Computed values

[r2SCAN+rVV10 shifted to the HSE06 gap] rubidium lead tribromide (space group #62): refractive index at long wavelengths = 2.01, electronic permittivity = 4.04, refractive index at 589 nm = 2.09, birefringence at long wavelengths = 0.068, birefringence at 589 nm = 0.079, Abbe number = 18
[r2SCAN shifted to the HSE06 gap] CdMgSi2P4 (space group #82): refractive index at long wavelengths = 2.90, electronic permittivity = 8.41, refractive index at 589 nm = 3.20, birefringence at long wavelengths = 0.017, birefringence at 589 nm = 0.005, onset of direct absorption at 1 per μm = 2.66 eV
[r2SCAN+rVV10 shifted to the HSE06 gap] C12H34N2Nd2O26P4 (space group #2): refractive index at long wavelengths = 1.58, electronic permittivity = 2.50, refractive index at 589 nm = 1.60, birefringence at long wavelengths = 0.049, birefringence at 589 nm = 0.052, Abbe number = 66
[r2SCAN+rVV10 shifted to the HSE06 gap] Tl2OsCl6 (space group I4/mmm): refractive index at long wavelengths = 2.18, electronic permittivity = 4.77, refractive index at 589 nm = 2.35, birefringence at long wavelengths = 0.099, birefringence at 589 nm = 0.259, onset of direct absorption at 1 per μm = 1.63 eV
[r2SCAN shifted to the HSE06 gap] NaSrCmWO6 (space group #216): refractive index at long wavelengths = 2.12, electronic permittivity = 4.47, refractive index at 589 nm = 2.17, Abbe number = 26, onset of direct absorption at 1 per μm = 4.30 eV, calculated onset above band gap = 0.19 eV
[r2SCAN+rVV10 shifted to the HSE06 gap] In3SbS6 (space group #11): refractive index at long wavelengths = 2.92, electronic permittivity = 8.53, refractive index at 589 nm = 3.32, birefringence at long wavelengths = 0.213, birefringence at 589 nm = 0.316, onset of direct absorption at 1 per μm = 2.44 eV
[r2SCAN+rVV10 shifted to the HSE06 gap] C20H34N4O4S2 (space group #2): refractive index at long wavelengths = 1.68, electronic permittivity = 2.83, refractive index at 589 nm = 1.71, birefringence at long wavelengths = 0.232, birefringence at 589 nm = 0.262, Abbe number = 32
[r2SCAN shifted to the HSE06 gap] barytocalcite barium calcium carbonate: refractive index at long wavelengths = 1.65, electronic permittivity = 2.73, refractive index at 589 nm = 1.67, birefringence at long wavelengths = 0.147, birefringence at 589 nm = 0.154, Abbe number = 66; vs lab value: refractive index = 1.68 (barytocalcite, single crystal, at 589 nm, middle principal value, natural, minor Sr)
[r2SCAN+rVV10 shifted to the HSE06 gap] PbBa3Cl8 (space group #139): refractive index at long wavelengths = 1.80, electronic permittivity = 3.25, refractive index at 589 nm = 1.84, birefringence at long wavelengths = 0.000, birefringence at 589 nm = 0.000, Abbe number = 33
[r2SCAN+rVV10 shifted to the HSE06 gap] C15H20O4S (space group #2): refractive index at long wavelengths = 1.67, electronic permittivity = 2.80, refractive index at 589 nm = 1.70, birefringence at long wavelengths = 0.151, birefringence at 589 nm = 0.168, Abbe number = 41
[r2SCAN+rVV10 shifted to the HSE06 gap] Al2ZnTe2Se2 (space group #1): refractive index at long wavelengths = 2.58, electronic permittivity = 6.64, refractive index at 589 nm = 2.77, birefringence at long wavelengths = 0.043, birefringence at 589 nm = 0.069, Abbe number = 10
[r2SCAN+rVV10 shifted to the HSE06 gap] PbFr2I2Cl2 (space group #139): refractive index at long wavelengths = 1.94, electronic permittivity = 3.77, refractive index at 589 nm = 2.03, birefringence at long wavelengths = 0.115, birefringence at 589 nm = 0.139, Abbe number = 14
[r2SCAN shifted to the HSE06 gap] triclinic W2La2O9: refractive index at long wavelengths = 2.13, electronic permittivity = 4.55, refractive index at 589 nm = 2.19, birefringence at long wavelengths = 0.133, birefringence at 589 nm = 0.154, Abbe number = 30
[r2SCAN+rVV10 shifted to the HSE06 gap] C20H20O6 (space group #2): refractive index at long wavelengths = 1.71, electronic permittivity = 2.93, refractive index at 589 nm = 1.75, birefringence at long wavelengths = 0.283, birefringence at 589 nm = 0.319, Abbe number = 27
[r2SCAN shifted to the HSE06 gap with spin–orbit coupling] PbAg2SiS4 (space group #23): refractive index at long wavelengths = 2.83, electronic permittivity = 8.01, refractive index at 589 nm = 3.04, birefringence at long wavelengths = 0.089, birefringence at 589 nm = 0.084, onset of direct absorption at 1 per μm = 0.83 eV
[r2SCAN+rVV10 shifted to the HSE06 gap] AuCdNaTe2 (space group #49): refractive index at long wavelengths = 2.75, electronic permittivity = 7.55, refractive index at 589 nm = 3.12, birefringence at long wavelengths = 0.373, birefringence at 589 nm = 0.558, onset of direct absorption at 1 per μm = 2.47 eV